Simulation summary

With LAK with a full core hole on r²SCAN geometries, we obtain for an O atom (neighbours Zn at 1.97 Å (which has 4 O), In at 2.12 Å (6 O), In at 2.21 Å (6 O), In at 2.29 Å (3 O); 3.16 Å from the defect) at an O vacancy (charge 0; the missing O was bonded to 3 In; nearest metals In at 1.6 Å, In at 1.9 Å, In at 2.1 Å, In at 3.6 Å and In at 3.6 Å) in non-crystalline In-Zn oxide of metal composition In:Zn = 5:1 (remark: such values missed their lab check; a learned potential made the glass) a change in oxygen K-edge X-ray absorption onset energy from that of the same atom without the defect of -0.22 eV and a shift in the center of gravity of the O K-edge absorption relative to the same atom without the defect of -0.09 eV.